{"compound": "Zn2NiIr2FeTa2", "space_group": "P-4m2, #115", "system": "neutral nickel-site vacancy, pure-element reservoirs, 32-atom supercell", "method": "DFT-PBEsol", "ΔE_f [eV]": 1.74}
{"compound": "Ni9TiSb2", "space_group": "P4/mmm, #123", "system": "neutral titanium-site vacancy, pure-element reservoirs, 48-atom supercell", "method": "DFT-HSE06", "remark": "doubtful: it includes the strain energy of another functional's geometry", "ΔE_f [eV]": 3.74}
{"compound": "Sn3Ag12Au", "space_group": "Amm2, #38", "system": "neutral tin antisite on the silver site (site 6 of 7), pure-element reservoirs, 32-atom supercell", "method": "PET-OMAD-S (machine-learned potential)", "ΔE_f [eV]": -0.04}
{"compound": "Al4TaHf", "space_group": "F-43m, #216", "system": "neutral aluminum antisite on the tantalum site, pure-element reservoirs, 24-atom supercell", "method": "LAK", "ΔE_f [eV]": 1.54}
{"compound": "Zr2InSn", "space_group": "P4/mmm", "system": "neutral Sn vacancy, 32-atom cell, from the pure elements", "method": "DFT-HSE06", "remark": "doubtful: it includes the strain energy of another functional's geometry", "ΔE_f [eV]": 2.64}
{"compound": "Sn3Ge3Se5Te", "space_group": "P3m1", "system": "neutral Ge-on-Sn antisite (site 2 of 3), 36-atom cell, from the pure elements", "method": "AM05", "remark": "doubtful: it includes the strain energy of another functional's geometry", "ΔE_f [eV]": 0.37}
{"compound": "ZnHf4N2S", "space_group": "P-6m2, #187", "system": "neutral nitrogen self-interstitial, pure-element reservoirs, 32-atom supercell", "method": "DFT (LDA)", "remark": "doubtful: it includes the strain energy of another functional's geometry", "ΔE_f [eV]": -1.53}
{"compound": "Al3Pd2IrY3", "space_group": "P31m, #157", "system": "neutral aluminum antisite on the yttrium site, pure-element reservoirs, 27-atom supercell", "method": "DFT-r2SCAN", "ΔE_f [eV]": 1.11}
{"compound": "Ni6BSi2", "space_group": "P31m", "system": "neutral Si vacancy, 27-atom cell, from the pure elements", "method": "r²SCAN+rVV10", "ΔE_f [eV]": 3.04}
{"compound": "Cu4AuU", "space_group": "F-43m, #216", "system": "neutral gold antisite on the uranium site, pure-element reservoirs, 24-atom supercell", "method": "DFT-r2SCAN", "remark": "not the ground state; doubtful: it includes the strain energy of another functional's geometry", "ΔE_f [eV]": -1.26}
{"compound": "Ti4C2SbP", "space_group": "P-6m2, #187", "system": "neutral antimony antisite on the phosphorus site, pure-element reservoirs, 32-atom supercell", "method": "r²SCAN+SOC", "ΔE_f [eV]": 2.41}
{"compound": "YPt2Zn", "space_group": "P4/mmm", "system": "neutral Zn vacancy, 32-atom cell, from the pure elements", "method": "DFT-PBEsol", "ΔE_f [eV]": 1.08}